According to PBE, a (0 1 0)-oriented surface of Al1 Ga1 In1 P3 in Cm, no. 8 (thickness t = 4.0 Å) has an E<sub>vac</sub> − E<sub>VBM</sub> of 5.7 eV.

According to PET-OMat-S (machine-learned potential), a (11-20)-oriented surface of In1 N2 Sc1 in R-3m, no. 166 (thickness t = 6.5 Å) has a surface formation energy of 1.8 J/m^2.

According to PET-MAD-S 1.6 (machine-learned potential), a (0 1 0)-oriented surface of Be2 Cd1 Se1 Te3 Zn1 in Cm, no. 8 (thickness t = 8.2 Å) has a surface formation energy of 0.4 J/m^2.

At the PBE level, a (0 1 0)-oriented surface of gallium-I (thickness t = 15.5 Å) shows an average nearest-neighbor distance ⟨d<sub>NN</sub>⟩ of 2.632 Å, a slab thickness between the outermost nuclei of 13.81 Å and a shortest nearest-neighbor distance of 2.581 Å.

According to PET-OMAD-S (machine-learned potential), Cr1 Mo1 O12 Re2 in I4/mmm, no. 139 has a Voigt–Reuss–Hill shear modulus of 124.3 GPa, a Hill Young's modulus E<sub>H</sub> of 314.5 GPa, an ω<sub>max</sub>(Γ) of the simulation cell of 1048 cm-1, a VRH Poisson's ratio of 0.265, a longitudinal wave speed c<sub>L</sub> in a polycrystal of 8.223 km s⁻¹ and a polycrystalline shear wave velocity of 4.649 km s⁻¹.

According to rVV10, Sn2GeSiO8 in P2/m (remark: doubtful: it includes the strain energy of another functional's geometry) has an enthalpy of mixing ΔH<sub>mix</sub> from the P2/m end members Ge<sub>3</sub>SiO<sub>8</sub> and Sn<sub>3</sub>SiO<sub>8</sub> of 21.05 meV/atom.

According to PBE+D3, Al1 In3 O6 in R3, no. 146 has a CBM effective mass of 0.19 m₀.

According to r²SCAN, a (1 0 1)-oriented surface of Ge2 Rh2 Sr1 in I4/mmm, no. 139 (thickness t = 3.9 Å) has an electronic density of states near the Fermi level (within about 0.2 eV) of 0.723 states/eV per atom.

At the optB88-vdW level, Co1 F6 Ti1 in Fm-3m, no. 225 (remark: not the ground state) shows an electronic density of states near the Fermi level (within about 0.4 eV) of 0.490 states/eV per atom, a spin polarization ratio near the Fermi energy of -100 % and a maximum site-projected spin moment of 2.702 Bohr magnetons.

According to PBE, a (1 0 0)-oriented surface of In1 Ni2 Sb1 in Pmn2<sub>1</sub>, no. 31 (thickness t = 3.8 Å) has a surface formation energy of 0.8 J/m^2.

At the SevenNet-l3i5 (machine-learned potential) level, a neutral vacancy on the indium sublattice (11-fold site) in Ag2 In3 in P-3m1, no. 164 (in the indium-rich limit, using a cell of 30 atoms) shows a defect formation energy of 0.4 eV.

According to PBEsol, a sheet of CdGeBrCl5 (remark: doubtful) has a hole eff. mass (directional harmonic avg.) of 2.992 m₀.